{"formula": "V_O plus 2 N replacing 2 neighboring O, near the a-HfO₂/a-In₂O₃ heterointerface", "case": "5.4 Å into the amorphous HfO2 from interface 1", "xc": "HISS", "remark": "one site in one model; involves a charge at which two N have bonded as N2 or its anion; the defect moves or rebonds away from this site; includes a wider rearrangement of the stack; an unsure charge correction; the same calculation in HSE06 missed its lab check", "(+6/+4) charge transition level above the VBM of amorphous In₂O₃ [eV]": 2.65}